Simulation summary

PBE gives ordered LuTa0.5Nb0.5O4 (space group P2, #3) a v_t (polycrystal) of 2.284 km s⁻¹ and a Debye temperature (elastic) of 326.3 K. MACE-MPA-0 (machine-learned potential) gives Lu1 O14 Sc5 Ta2 (space group C2, #5) a v_t (polycrystal) of 3.632 km s⁻¹ and a Debye temperature (elastic) of 525.1 K. MACE-MPA-0 (machine-learned potential) predicts that As2 La1 O8 Sc1 (space group I-4m2, #119) has a v_t (polycrystal) of 2.891 km s⁻¹ and a Debye temperature (elastic) of 402.8 K. r2SCAN+D3(BJ) gives ordered Sr0.375Ca0.625 (space group I4/mmm, #139) a v_t (polycrystal) of 1.958 km s⁻¹ and a Debye temperature (elastic) of 180.3 K. SevenNet-0 (machine-learned potential) gives TaNbN2 (space group Pc) a v_t (polycrystal) of 3.595 km s⁻¹ and a Debye temperature (elastic) of 537.2 K. PET-OMat-S (machine-learned potential) predicts that ordered InGa0.5Al0.5Se1.5S1.5 (space group P1, #1) has a v_t (polycrystal) of 2.011 km s⁻¹ and a Debye temperature (elastic) of 239.1 K. MACE-MPA-0+D3(BJ) (machine-learned potential) gives ordered Cs0.5Rb0.5AsO2 (space group Pmc21, #26) a v_t (polycrystal) of 1.390 km s⁻¹ and a Debye temperature (elastic) of 167.4 K. PBEsol predicts that ordered Al0.25In0.75N (space group P-43m, #215) has a v_t (polycrystal) of 3.203 km s⁻¹ and a Debye temperature (elastic) of 441.9 K. MACE-MPA-0 (machine-learned potential) gives InGaAl2Se6 (space group R3) a v_t (polycrystal) of 1.823 km s⁻¹ and a Debye temperature (elastic) of 216.2 K. PET-OMat-S (machine-learned potential) gives ordered Sr3.5Ca0.5InBi (space group Fmm2, #42) a v_t (polycrystal) of 1.547 km s⁻¹ and a Debye temperature (elastic) of 149.7 K. SevenNet-0 (machine-learned potential) gives B3 In2 Sc9 Sn1 (space group P-3m1, #164) a v_t (polycrystal) of 1.911 km s⁻¹ and a Debye temperature (elastic) of 234.9 K. PET-OMat-S (machine-learned potential) gives SnCSi4 (space group Cm) a v_t (polycrystal) of 3.443 km s⁻¹ and a Debye temperature (elastic) of 421.8 K.